Simulation summary

columbite manganese(II) niobate (temp. 600 K) was studied in r2SCAN+U, where its lattice thermal conductivity within one 100 nm grain (a) equals 2.1 W/(m K), its lattice thermal conductivity within one 100 nm grain (b) equals 2.2 W/(m K) and its lattice thermal conductivity within one 100 nm grain (c) equals 3.5 W/(m K).

pyrite-type SnO2 (space group Pa-3) was studied in r2SCAN meta-GGA, where its static dielectric constant equals 20.8. In the lab, SnO2 (P42/mnm) shows a static permittivity of 9 (ceramic).

Within r2SCAN+rVV10, ordered InAs0.875P0.125 (space group F-43m) is found to have a vibrational free energy (50 K) of 28 meV/atom, a vibrational free energy (100 K) of 22 meV/atom, a vibrational free energy (200 K) of -1 meV/atom, a vibrational free energy (298 K) of -35 meV/atom, a vibrational free energy (600 K) of -181 meV/atom and a vibrational free energy (1000 K) of -436 meV/atom.

Zn2YLaAs2O2 (space group P4mm) was studied in r2SCAN with spin–orbit coupling (remark: The undoped crystal's own electrons and holes change the coefficient by 10 μV/K or more up to 10¹⁸ per cm³ at 900 K, and the second set's often at heavier doping and lower temperature too. Those values hang on the gap, and on giving electrons and holes the same relaxation time. r2SCAN usually makes a gap too narrow. HSE06 gives these bands a gap of 1.48 eV), where its undoped conductivity over relaxation time (600 K) equals 0.00017 ×10¹⁸ per Ω m s and its undoped conductivity over relaxation time (900 K) equals 0.011 ×10¹⁸ per Ω m s.

Within r2SCAN meta-GGA, Gd2CuO4 (space group Cmce) (at 300 K) is found to have a frequency below which heat is carried (50%) of 61 cm-1 and a frequency below which heat is carried (90%) of 375 cm-1.

Within HSE06 hybrid DFT, LiGaSe2 (space group Pna21) is found to have an electronic permittivity of 5.15, a refractive index of 2.27, a birefringence of 0.052, a reflectance below the gap of 0.151 and an electronic polarisability of 13.0 Å³ per formula unit.

Conduction-band electrons in RhSbO4 (space group I41md) was studied in r2SCAN with spin–orbit coupling (remark: The undoped crystal's own electrons and holes change the coefficient by 10 μV/K or more up to 10¹⁹ per cm³ at 900 K, and the second set's often at heavier doping and lower temperature too. Those values hang on the gap, and on giving electrons and holes the same relaxation time. r2SCAN usually makes a gap too narrow. HSE06 gives these bands a gap of 1.98 eV), where its Seebeck coefficient at 900 K (doping 1e+18 per cm³) equals -392 μV/K, its Seebeck coefficient at 900 K (doping 1e+19 per cm³) equals -354 μV/K, its Seebeck coefficient at 900 K (doping 1e+20 per cm³) equals -194 μV/K and its Seebeck coefficient at 900 K (doping 1e+21 per cm³) equals -122 μV/K.

Within r2SCAN+U, Mn2CaSr3O8 (space group P4mm) is found to have a net magnetic moment of 0.00 μB/atom.